PET-MAD, by classical dynamics run on Co6Al19 (space group C2/m), temperature: 1000 finished: mean linear thermal expansion from 300 K to 1000 K in dynamics under a universal potential = 12.1 10⁻⁶/K